{"compound": "Sb3Te2Se2(110) slab", "space_group": "No. 12", "system": "12.2 Å film", "method": "r2SCAN+D3(BJ)-ATM", "work function [eV]": 4.23}
{"compound": "Ni3Au2CuSn6(10-10) slab", "space_group": "No. 164", "system": "3.5 Å film", "method": "HSE06", "work function [eV]": 4.47}